Compound  Space group  Functional  Result
ZrAuZnGa intermetallic  #47  r²SCAN  size of the Zn NMR quadrupolar coupling CQ 10.0 MHz; highest-frequency Zn NQR line 2.99 MHz; main component Vzz of the EFG tensor at Ga 9.93 ×10²¹ V/m²; Ga quadrupolar asymmetry parameter ηQ 0.42; size of the Ga NMR quadrupolar coupling CQ 41.1 MHz; highest-frequency Ga NQR line 21.1 MHz
GaY₄Se₂S  #10  r²SCAN  size of the S NMR quadrupolar coupling CQ 2.41 MHz; highest-frequency S NQR line 1.25 MHz
LaZr₂Zn intermetallic  #99  r²SCAN  size of the Zn NMR quadrupolar coupling CQ 5.65 MHz; highest-frequency Zn NQR line 1.70 MHz
TiV₂AuN (titanium vanadium gold nitride)  #123  r²SCAN  size of the V NMR quadrupolar coupling CQ 7.67 MHz; highest-frequency V NQR line 1.63 MHz; main component Vzz of the EFG tensor at N -0.27 ×10²¹ V/m²; N quadrupolar asymmetry parameter ηQ 0.16; size of the N NMR quadrupolar coupling CQ 0.135 MHz; highest-frequency N NQR line 0.106 MHz
strontium vanadate chlorapatite (Sr₅V₃O₁₂Cl)  -  r²SCAN  size of the Cl NMR quadrupolar coupling CQ 4.90 MHz; highest-frequency Cl NQR line 2.45 MHz
BiLaSrBaO₆  #2  r²SCAN  size of the Sr NMR quadrupolar coupling CQ 46.9 MHz; highest-frequency Sr NQR line 7.81 MHz
Sr₂AmRuO₆ (strontium americium ruthenium oxide)  #14  r²SCAN  size of the Ru NMR quadrupolar coupling CQ 54.4 MHz; highest-frequency Ru NQR line 14.9 MHz
La2MgPd4Zn3  P-4m2  r²SCAN  size of the Mg NMR quadrupolar coupling CQ 0.645 MHz; highest-frequency Mg NQR line 0.194 MHz
Pd₂CuAl intermetallic  #123  r²SCAN  size of the Cu NMR quadrupolar coupling CQ 17.0 MHz; highest-frequency Cu NQR line 8.48 MHz; main component Vzz of the EFG tensor at Al -0.30 ×10²¹ V/m²; Al quadrupolar asymmetry parameter ηQ 0.00; size of the Al NMR quadrupolar coupling CQ 1.07 MHz; highest-frequency Al NQR line 0.320 MHz
La₈CoRuPd₂ intermetallic  #10  r²SCAN  size of the Ru NMR quadrupolar coupling CQ 44.6 MHz; highest-frequency Ru NQR line 13.3 MHz; main component Vzz of the EFG tensor at Pd -4.31 ×10²¹ V/m²; Pd quadrupolar asymmetry parameter ηQ 0.62; size of the Pd NMR quadrupolar coupling CQ 68.8 MHz; highest-frequency Pd NQR line 19.4 MHz
La2CoGa4Sn2  I4/mmm  r²SCAN  size of the Co NMR quadrupolar coupling CQ 6.01 MHz; highest-frequency Co NQR line 1.29 MHz; main component Vzz of the EFG tensor at Ga 1.40 ×10²¹ V/m²; Ga quadrupolar asymmetry parameter ηQ 0.37; size of the Ga NMR quadrupolar coupling CQ 5.78 MHz; highest-frequency Ga NQR line 2.96 MHz
RbCuCdS₂ (rubidium copper cadmium sulfide)  #67  r²SCAN+rVV10  size of the Cu NMR quadrupolar coupling CQ 60.0 MHz; highest-frequency Cu NQR line 30.5 MHz; main component Vzz of the EFG tensor at Cd 3.40 ×10²¹ V/m²; Cd quadrupolar asymmetry parameter ηQ 0.20; main component Vzz of the EFG tensor at S 2.28 ×10²¹ V/m²; S quadrupolar asymmetry parameter ηQ 0.31
LaBi2O6  P-31m  r²SCAN  size of the Bi NMR quadrupolar coupling CQ 131 MHz; highest-frequency Bi NQR line 21.8 MHz; main component Vzz of the EFG tensor at O 9.82 ×10²¹ V/m²; O quadrupolar asymmetry parameter ηQ 0.83; size of the O NMR quadrupolar coupling CQ 6.08 MHz; highest-frequency O NQR line 1.65 MHz
CuGa₄ intermetallic  #65  r²SCAN  size of the Ga NMR quadrupolar coupling CQ 14.8 MHz; highest-frequency Ga NQR line 7.63 MHz
MgSO3  Pnma  r²SCAN  size of the S NMR quadrupolar coupling CQ 32.0 MHz; highest-frequency S NQR line 16.1 MHz
Pd2CuAl3  P4/mmm  r²SCAN  size of the Cu NMR quadrupolar coupling CQ 8.53 MHz; highest-frequency Cu NQR line 4.26 MHz